According to harmonic transition-state theory on RPBE//rev-vdW-DF2, the reaction cyclo[C(CH2CH3)(O)CCCHCHCH]* → CH3CH2C(O)CCCHCHCH* on Mo(321) has a log10(k_1/s⁻¹), forward step, T = 200 °C of 9.9, a log10(k_1/s⁻¹), forward step, T = 300 °C of 10.5, a log10(k_1/s⁻¹), forward step, T = 400 °C of 10.9 and a log10 of the reverse rate constant in s⁻¹ at 300 °C of 6.0.

At the r2SCAN ΔSCF on r2SCAN+rVV10 geometries level, an N atom (bonded to 2 C and Si, and to Al of the surface) of intact adsorbed SiH2(NMe2)2 on a-Al₂O₃ with OH coverage of 7.2 nm⁻² (coverage 0.90 × 10¹⁴ cm⁻²) (remark: its lab check passed, but had no case like this; one small patch, and a learned potential made the glass; the surface is metastable, as it has a lower form) shows a N 1s binding energy (referenced to the vacuum level of the adsorbate-free surface, calibrated to one measured line) of 404.81 eV.

At the RPBE//rev-vdW-DF2 level, the reaction Ru(Me-amd)2(CO)2* → Ru(CH3NC(CH3)NCH2)(Me-amd)(CO)2* + H* on Ru(10-11) (Me-amd: N,N'-dimethylacetamidinate) shows an activation barrier relative to the adsorbed reactant of 0.69 eV and an E_TS − E(gas-phase reactant) of -0.61 eV.

According to ωB97M-V//ωB97X-D3(BJ), gaseous Fe(CO)2(NMe3) (name: dicarbonyl(trimethylamine)iron) (remark: not checked against measurements; spin-contaminated; a ground state's spin is unsure) has an IP_ad of 5.50 eV.

At the HSE06 level, interstitial H near the interface of pseudomorphic Si₀.₇₅Ge₀.₂₅ on Si(001) (6.8 Å into the Si from interface 1, bonded to 2 Si at charge +1, bonded to 1 Si at charge -1, Fermi level at the VBM of Si0.75Ge0.25, against H2 molecules) (remark: one site in one model; not checked against measurements) shows a formation energy (q = +1) of 1.13 eV, a formation energy (q = 0) of 1.79 eV and a formation energy (q = -1) of 2.17 eV.

According to r²SCAN, a Sb_Ir center in iridium (Fm3̄m) has a relaxation volume in a 216-site supercell of 5.3 Å^3, a nearest defect atom–Ir distance of 2.76 Å and a Q_Bader(Sb), defect atom of 1.04 e.

According to PBEsol, O migration by the interstitial mechanism in 4H-SiC (P63mc) (path: the lowest for long-range travel within one plane, charge 0) (remark: a rival form or path lies close; not checked against measurements) has a lowest eigenvalue of the saddle-point elastic dipole tensor relative to the orientation-averaged ground state (positive for lattice expansion) of -22.7 eV, a middle eigenvalue of ΔP = P_saddle − ⟨P_ground state⟩, with ⟨ ⟩ the average over orientations (positive for lattice expansion) of 10.7 eV and a ΔP_max, largest principal elastic dipole of the transition state after subtracting the orientation-averaged ground-state dipole (positive for dilatation of the crystal) of 13.6 eV.

According to r2SCAN on r2SCAN+rVV10 geometries, 2H-MoSe2 (P63/mmc) with Nb on 2% of the Mo sites (3.2×10²⁰ cm⁻³) (bulk layered crystal, periodic array of neutral dopants, at the undoped r2SCAN+rVV10 lattice, no spin-orbit coupling) (remark: not checked against measurements) has an E_V − E_F of 0.161 eV and a conduction band minimum relative to the Fermi level of 1.139 eV.

At the HSE06 (partly with r2SCAN force constants) + T-matrix level, a B_Ga center in cubic gallium(III) arsenide (charge state q = 0) (remark: not checked against measurements) shows a resonance frequency for phonon scattering of 3.8 THz.

According to optB88-vdW//rev-vdW-DF2, SiH₂I adsorbed on (111)-oriented NiSi with Ni/Si termination after predeposition of 2.6 Si atoms/nm² (in-plane cell area 1.16 nm²) (remark: the same calculation in rev-vdW-DF2 missed its lab check on clean surfaces) has a reaction energy to form it from the gases SiH₄, HI and H₂ of -1.55 eV and a ΔE_ads relative to the clean surface (positive = weaker adsorption) of 0.33 eV.

According to non-spin-polarized r2SCAN+rVV10//rev-vdW-DF2, the reaction CH3CHNCH3* → CH3CNCH3* + H* on MnP-type RhSi(011) (remark: the same calculation in rev-vdW-DF2 missed its lab check; these minima needn't be the lowest) has a forward activation energy from the local minimum immediately preceding the transition state of 0.334 eV and a reverse barrier from the local minimum just after the transition state of 0.924 eV.

According to HSE06 ΔSCF on r2SCAN geometries, a Ga atom (neighbours O at 1.80, 1.86 and 1.87 Å; H at 1.70 Å; nearest metal In at 2.95 Å; 1.7 Å from the defect) at an O vacancy holding one H (charge +1; as H on metal; the missing O was bonded to 2 In, 1 Ga and 1 Zn; nearest metals Ga at 2.0 Å, In at 2.3 Å, In at 2.5 Å, Zn at 2.5 Å and In at 3.4 Å) in amorphous phase of In-Ga-Zn-O with 5:1:3 cation stoichiometry (remark: not checked against measurements; a learned potential made the glass; without the cell's charged background, about 0.2 eV higher per unit of positive charge) has a Ga 2p core-level binding energy shift relative to the Ga average in the defect-free film of 0.25 eV.

According to B2GP-PLYP-D3(BJ)//ωB97X-D3(BJ), the gas-phase dissociative electron attachment e⁻ + StBu → (CH3)2CS + CH3⁻ (parent molecule: tert-butanethiyl radical) (remark: not checked against measurements) has a thermochemical threshold at 0 K of 1.34 eV.

According to PBE0-D3(BJ), the gas-phase reaction GeI2 → GeI + I (remark: spin-orbit coupling is treated only roughly) has an enthalpy of bond dissociation at 298 K of 260.2 kJ mol⁻¹ and an entropy of reaction at 298 K and 1 bar of 113 J/(mol K).

According to PBE0-D3(BJ)//ωB97X-D3(BJ), the gas-phase dissociative ionization e⁻ + tmeda → (CH3)2NCH2CH2 + NMe2⁺ + 2 e⁻ (parent molecule: tetramethylethylenediamine) (remark: a ground state's spin is unsure; the ion is taken intact, though it has a lower isomer) has a thermochemical threshold at 0 K of 11.79 eV.

At the HSEsol level, an Al_Ge center in rutile germanium oxide (P4₂/mnm) (global-minimum configuration found for each charge state) (remark: not checked against measurements) shows a relaxation volume in charge state 0 of 0.6 Å^3.

At the optB88-vdW//rev-vdW-DF2 level, cleavage of oxygen from surface-bound OSiO, with SiO and O both staying adsorbed, on NbSi₂(101̄2) terminated by silicon (remark: the same calculation in rev-vdW-DF2 missed its lab check; the surface itself rearranges; the barrier may be too low, as DFT didn't follow the whole path) shows an activation barrier relative to the adsorbed reactant of 0.53 eV.

At the DD-r2SCAN level, a Cr_Si center in β-silicon nitride (net spin moment: 2 μB for charge 0, 3 μB for charge -1) shows a generalised configuration coordinate offset ΔQ between the 0 and -1 charge states of 1.27 amu^½ Å and a peak atomic displacement for the 0/-1 charge-state pair of 0.13 Å.

At the r2SCAN+rVV10 level, the etch step *Hf + *OH + HCl(g) + H2O(g) → *Hf-Cl + H2O(g) + H2O(g) (HCl turning OH into H2O, with H2O as the proton's relay) on hydroxylated monoclinic HfO₂ (1̄11) surface with 2.3 terminal OH/nm² and 2.3 bridging OH/nm² (surface area of 1.31 nm² per cell) (remark: not checked against measurements; a better way to the gas may need less) shows a desorption energy (E_des) of both product molecules of 2.68 eV.

At the harmonic transition-state theory on RPBE//rev-vdW-DF2 level, the reaction Al(N(CH3)2)(Me-amd)* → Al(Me-amd)* + N(CH3)2* on Al-terminated θ-CuAl2(001) (Me-amd: N,N'-dimethylacetamidinate) shows a log10(k_1/s⁻¹), forward step, T = 200 °C of 7.0, a log10(k_1/s⁻¹), forward step, T = 300 °C of 8.1, a log10(k_1/s⁻¹), forward step, T = 400 °C of 8.9 and a common logarithm of the rate constant of the back reaction in s⁻¹ per site, at 300 °C and unit coverages of 8.3.

According to PBEsol + defect scattering theory, a Nᵢ center in Cu₂Al₃ (P3̄m1) (remark: not checked against measurements) has an average residual resistivity per at.% over crystal directions, dilute limit of 22.3 μΩ cm per at.%.

According to r²SCAN, the SnS-type SnSe monolayer (under +4% biaxial strain, relaxed from a polar initial structure) (remark: not checked against measurements) has a calculated energy gap of 1.78 eV.

According to scalar-relativistic r2SCAN, the In + Te system (two neutral atoms in free space) (most stable electronic state found within the spin-unrestricted approach) has an expectation value of S² at a separation of 0.35 Å of 0.76, an expectation value of S² at a separation of 0.4 Å of 0.76, an expectation value of S² at a separation of 0.45 Å of 0.75, an expectation value of S² at a separation of 0.5 Å of 0.75, an expectation value of S² at a separation of 0.6 Å of 3.76 and an expectation value of S² at a separation of 0.7 Å of 3.76.

According to ωB97M-V//ωB97X-D3(BJ), the gas-phase dissociative ionization e⁻ + Zr(OMe)4(OH2) → Zr(OMe)4 + H2O⁺ + 2 e⁻ (remark: not checked against measurements) has a thermochemical threshold at 0 K of 12.87 eV.

At the LAK on r2SCAN geometries level, an O atom (neighbours Ga at 1.88 Å (which has 4 O), Zn at 1.91 Å (3 O), Zn at 1.99 Å (5 O); 3.06 Å from the defect) at an O vacancy (charge +1; the missing O was bonded to 1 In, 1 Ga and 1 Zn; nearest metals In at 1.9 Å, Zn at 2.0 Å, Ga at 2.6 Å, Ga at 3.7 Å and Ga at 3.9 Å) in amorphous phase of In-Ga-Zn-O with 1:2:1 cation stoichiometry (remark: not checked against measurements; a learned potential made the glass; this form is never the stable one in HSE06) shows a ¹⁷O Fermi contact term of -71.0 MHz, a smallest-magnitude principal value of the ¹⁷O hyperfine tensor of -52.0 MHz, an intermediate-magnitude ¹⁷O A-tensor principal component of -52.0 MHz and a largest-magnitude principal value of the ¹⁷O hyperfine tensor of -109 MHz.

At the PBEsol on HSE06 geometries level, V_Si–In_Si in silicon-I (charge -1, spin 1, about D3d symmetry, nucleus: Si with 3 Si at 2.35 to 2.39 Å and 1 In at 2.83 Å, with the most spin, mean of 6 alike) shows a spin density integrated over the atom's Voronoi cell of 0.149 electrons.

At the ωB97M-V//ωB97X-D3(BJ) level, gaseous InMeCl2 (name: dichloro(methyl)indium) shows an E(cation, optimized) − E(cation, neutral geometry) of -0.84 eV and an E(anion, optimized) − E(anion, neutral geometry) of -1.39 eV.

At the a mean-field microkinetic model on optB88-vdW//rev-vdW-DF2 (worse than guessing on published processes) level, thermal ALD of Ni2Si on Ni-terminated δ-Ni2Si(100) (axes b < a < c) from NiCp2, then SiH2I2 (doses: 10 Pa for 2 s then 100 Pa for 10 s, with 5 s purges) (remark: this model missed its lab check; the model has no sink for the precursor's carbon, so any that stays limits growth; some by-products' volatility is assumed; saturation is unsure, as dense layers rebuild the surface; self-limited growth, off the film's composition, with solid SiC favoured) shows a net growth per cycle of nickel at a deposition temperature of 200 °C of 0.22 atoms/nm² and a net growth per cycle of silicon at a deposition temperature of 200 °C of 0.44 atoms/nm².

According to harmonic transition-state theory on r2SCAN+rVV10//rev-vdW-DF2, the elementary reaction MoOCl₄* → MoOCl₃* + Cl* on Si-terminated MoSi₂(112) (tetragonal phase) at a preadsorbed Si coverage of 16.9 nm⁻² (in-plane cell area 1.24 nm²) (remark: the same calculation in rev-vdW-DF2 missed its lab check on clean surfaces' barriers; the surface itself rearranges; the layer rearranges into a lower form than its reference; the layer has a lower arrangement that the search missed; the saddle has no imaginary mode on a rigid slab; counts from the reactant's rearranged layer; the saddle is mainly another motion than the bond's breaking; may be too fast, as any rise to the separated fragments isn't counted) has a log10(k_1/s⁻¹), forward step, T = 200 °C of 9.2, a log10(k_1/s⁻¹), forward step, T = 300 °C of 9.8 and a log10(k_1/s⁻¹), forward step, T = 400 °C of 10.2.

According to rev-vdW-DF2, the reaction iPr-amd* → CH3CH(CH3)NC(CH2)NCH(CH3)CH3* + H* on Si-terminated NiSi2(111) (iPr-amd: N,N'-diisopropylacetamidinate) has a C-H separation at the saddle point for the dissociating bond of 1.48 Å, a magnitude of the TS imaginary frequency with the slab atoms held fixed of 907 1/cm, a Bader charge on the adsorbate in the transition state (net) of -1.53 e and a ΔZPE‡ (forward) of -0.22 eV.

At the r²SCAN level, a single interstitial Na atom in a-ZrSiO₄ (q = +1 e, averaged over the simulation cells) (remark: a learned potential made the glass) shows a Na Bader charge, initial configuration of migration of 0.91 e, a M_tot at the migration IS of 0 μB, a nearest-neighbour distance of Na in the initial state of migration of 2.25 Å and a network deformation energy of the glass in the initial configuration of the diffusion hop of 0.39 eV.

According to HSE06, an As_O center in magnesia (Fm3̄m) (remark: a further charge may be stable; not checked against measurements) has a most positive thermodynamically stable charge state of 5 e and a q_min (lowest stable charge state) of -1 e.